DFT results

compound & system & method & remark & binding energy E_b of the zinc 2p3/2 level with respect to the vacuum level of the surface without adsorbates (calibrated to one measured line) [eV] \\
\hline
hydroxylated wurtzite ZnO(0001) with a bridging OH density of 5.6 × 10¹⁴ cm⁻² & surface Zn atom (bonded to 5 O, and to Cl of the adsorbate; 0.9 Å below the adsorbate-free surface's top heavy atom) beside intact adsorbed AlCl3, coverage 0.92 per nm² & HSE06 ΔSCF on r²SCAN+rVV10 geometries & its lab check passed, but had no case like this; the slab has an unscreened polarization field; partly dissociated, with a bond stretched by over 18%; the slab's own field lowers the top's lines by roughly 0.2 eV against the substrate's; its calibration, in a metal, may not carry over; at best metastable, as a reacted form is lower; a bond of the surface opens & 1024.17 \\